Computed values

Compound & Space group & System & observed & Method & Remark & Result \\
\hline
Nb2CoAl4 & Cm & spins ferromagnetic & - & r²SCAN & - & net magnetization 0.2 Bohr magnetons per atom \\
AlBN2 & R3m & lattice fixed to that of GaBN2 & - & HSE06 & - & computed energy gap 4.4 eV \\
Ir3GaGe2 & P6/mmm & - & - & MS-B86bl & - & computed energy gap 0.0 eV \\
Ag5SbO4Te & P4/nmm & - & - & PBEsol & - & volume per atom 17 Å3/atom \\
Au2AgSn4 & R-3m & at a pressure of 3 GPa & - & r²SCAN & - & volume per atom 23 Å3/atom \\
Na3ClI2 & Imm2 & - & - & HSE06 & - & computed energy gap 4.6 eV \\
Ga2TeSe4 & I4/m & +2% uniaxial strain along [001], other dimensions held & - & GLLB-SC & - & mh* (harmonic average over directions) 1.466 m₀ \\
H4FeNBr3 & P63 & - & - & PBEsol & - & volume per atom 16 Å3/atom \\
Zr3VMoC5 & Cm & - & - & MS0 & doubtful: it includes the strain energy of another functional's geometry & E_f -0.5 eV atom⁻¹ \\
TiMnO3-II & - & (0001) in-plane biaxial strain of -2.4% & unstrained TiMnO3 (LiNbO3 structure (TiMnO3 II), R3c): a = 5.205, c = 13.7 Å; unstrained TiMnO3 (LiNbO3 structure (TiMnO3-II), R3c): density 4.68 g/cm³ & r²SCAN & - & lattice parameter along the a axis 5.051 angstrom; lattice parameter c 14.14 angstrom; ρ 4.809 g/cm3; mean NN distance 1.901 angstrom; d_min(Mn–first shell) 2.057 angstrom; maximum first-shell Mn–neighbour separation r_max 2.208 angstrom \\
NbPt & Pm-3m & - & - & HSE06 & - & volume per atom 17 Å3/atom \\
ordered Hg0.6Cd0.4S & R3m & - & - & PBEsol & - & E_f -0.4 eV atom⁻¹ \\